Computed values

crystal  symmetry  case  method  result
Ti$_3$Pt$_3$Ge$_2$Si  Imm2  (001) biaxial strain, ε = +1.6%  HLE17  orientationally averaged effective hole mass (harmonic average) 0.850 m_0
ScPbIO6  P312  -  HSE  mean atomic volume 14.7 Å^3/atom
SnGe$_2$SiO$_8$  Cmmm  +1.6% axial strain along [010] at fixed cross-section  HSE06@PBE  calculated smallest direct gap 3.625 eV
Na$_3$LuCl$_6$  R-3  -  r²SCAN  mean atomic volume 25.8 Å^3/atom